DFT results

GGA-PBEsol run on C7 Si6 Ta1 [R3m], nitrogen-for-carbon substitution (N_C) (site 2 of 7), 4.76% N-doped (remark: doubtful: the average over energy may be far from the value at the Fermi level itself, and can even change the other way) finished: near-Fermi-level density of states (DOS, window half-width ≈ 0.4 eV) = 0.159 states/eV per atom
r²SCAN run on lanthanum platinum aluminum germanide (La2Pt4AlGe3) [P-4m2], yttrium-for-lanthanum substitution (Y_La), on 1 of 8 sublattice sites finished: near-Fermi-level density of states (DOS, window half-width ≈ 0.4 eV) = 0.507 states/eV per atom
DFT-LDA run on scandium zirconium nitride (ScZr5N6) [C2/m] finished: near-Fermi-level density of states (DOS, window half-width ≈ 0.4 eV) = 0.306 states/eV per atom
r2SCAN-L run on tungsten [Pm-3n] finished: near-Fermi-level density of states (DOS, window half-width ≈ 0.4 eV) = 0.408 states/eV per atom
DFT-LDA run on lanthanum zinc silicide (LaZnSi) [P63/mmc], neutral zinc interstitial (Zn_i), supercell size: 24 atoms finished: near-Fermi-level density of states (DOS, window half-width ≈ 0.4 eV) = 0.445 states/eV per atom
r2SCAN+D3(BJ) run on yttrium oxide (Y3O) [P6322] finished: near-Fermi-level density of states (DOS, window half-width ≈ 0.4 eV) = 1.091 states/eV per atom
MS0 run on intermetallic CaMg6Y [P4/mmm] finished: near-Fermi-level density of states (DOS, window half-width ≈ 0.4 eV) = 0.654 states/eV per atom
SOGGA run on intermetallic RhCo5Ni [Cm] finished: near-Fermi-level density of states (DOS, window half-width ≈ 0.4 eV) = 1.225 states/eV per atom, spin polarisation in the vicinity of the Fermi level = -49.29 %, largest on-site spin moment = 1.768 μ_B
DFT-LDA run on intermetallic Ta3Ni2 [I4/mmm], neutral tantalum-on-nickel antisite defect (Ta_Ni), supercell size: 25 atoms finished: near-Fermi-level density of states (DOS, window half-width ≈ 0.4 eV) = 0.866 states/eV per atom
HSE run on Cu3 La4 O4 S4 [Fmm2], neutral oxygen vacancy (V_O) (site 2 of 2), supercell size: 30 atoms finished: near-Fermi-level density of states (DOS, window half-width ≈ 0.4 eV) = 0.000 states/eV per atom
r²SCAN run on IrO2 [P42/mnm], Sc substituting for Ir, 1 in 8 finished: near-Fermi-level density of states (DOS, window half-width ≈ 0.4 eV) = 0.462 states/eV per atom
SG4 run on intermetallic Mo6PtNi [P4/mmm], niobium-for-molybdenum substitution (Nb_Mo) (next to 8 Mo and 4 Ni), on 1 of 24 sublattice sites finished: near-Fermi-level density of states (DOS, window half-width ≈ 0.4 eV) = 0.919 states/eV per atom
OFR2 run on Zr4C2SO [C2/m] finished: near-Fermi-level density of states (DOS, window half-width ≈ 0.4 eV) = 0.305 states/eV per atom
HSE run on intermetallic Zr6RhAl2 [P-62m], mercury-for-aluminum substitution (Hg_Al), on 1 of 6 sublattice sites finished: near-Fermi-level density of states (DOS, window half-width ≈ 0.4 eV) = 0.827 states/eV per atom
OFR2 run on iron silicide (Fe11Si5) [Pm-3m], lead-for-silicon substitution (Pb_Si) (site 3 of 3), on 1 of 10 sublattice sites finished: near-Fermi-level density of states (DOS, window half-width ≈ 0.4 eV) = 0.764 states/eV per atom, spin polarisation in the vicinity of the Fermi level = 38.26 %, cell spin magnetic moment = 25.19 μ_B, largest on-site spin moment = 2.648 μ_B
r²SCAN run on Hf3Zr3C4N2 [P-3m1], neutral Zr vacancy (next to 3 C and 3 N), 36-atom cell finished: near-Fermi-level density of states (DOS, window half-width ≈ 0.4 eV) = 0.138 states/eV per atom